DFT results

With HSE06 on r2SCAN geometries, we obtain for an In atom (bonded to 6 O; 3.94 Å from the defect) at an O vacancy (charge +2; the missing O was bonded to 1 In, 1 Ga and 2 Zn; nearest metals In at 2.2 Å, Ga at 2.4 Å, Zn at 2.4 Å, Zn at 2.5 Å and In at 3.6 Å) in amorphous InGaZnO4 (cooled at 270 K/ps) (remark: such values missed their lab check, which had only other elements; a learned potential made the glass) a quadrupole coupling C_Q of ¹¹⁵In of 272 MHz.
With r2SCAN+rVV10, we obtain for the reaction Mg-O-H* + Hf(NMe2)4 → Mg-O-Hf(NMe2)3* + HNMe2 (next cycle's ligand exchange; following O-H* + MgCp2 → O-Mg(C5H5)* + CpH and then O-Mg(C5H5)* + H2O → O-Mg(OH)* + CpH; the grafted Mg is bonded to two O and one OH of the surface) on silanol-terminated SiO₂(101) in the α-cristobalite structure, α_OH = 4.9 OH/nm² (single silanols only) (1.63 nm² cell) (remark: this method missed its lab check on barriers; a barrierless path may exist; a lower path may exist; other bonds change too; the reference surface relaxed to a lower form) an activation barrier (from the adsorbed state) of 0.73 eV.